DFT results

Calculations on Mg-doped wurtzite ZnO with Mg on 50% of cation sites ((0001)-oriented film at +3% biaxial strain, single Zn24Mg24O48 special quasirandom structure, lowest unconstrained polarization-switching path found for 48 formula units) with HSE06 on r²SCAN+rVV10 geometries yield a calculated band gap (at the transition state) of 3.76 eV. Calculations on Ge-doped antipolar orthorhombic Pbca Hf0.5Zr0.5O2 with 6.25% of the cation sites occupied by Ge (on a (001) polar-phase template at -2% epitaxial strain, in its own energetically favored orientation, one Hf15Zr15Ge2O64 quasirandom configuration) with PBEsol (remark: not checked against measurements) yield a calculated band gap (counting any defect levels) of 3.43 eV. With r²SCAN+rVV10, we obtain for In:AlN (layered hexagonal, held planar, 25 cat.% In, full dopant columns along [0001]) (supercell of Al36In12N48, σ_ij = 0 for all components) (remark: the same calculation in HSE06 missed its lab check) a calculated band gap (counting any defect levels) of 2.14 eV. Calculations on Ti-alloyed polar Pca2₁ Hf0.5Zr0.5O2 with Ti on 6.25% of cation sites (on a (001) polar-phase template at +3% epitaxial strain, in its own energetically favored orientation, one Hf15Zr15Ti2O64 quasirandom configuration) with r²SCAN+rVV10 (remark: not checked against measurements) yield a calculated band gap (counting any defect levels) of 3.55 eV.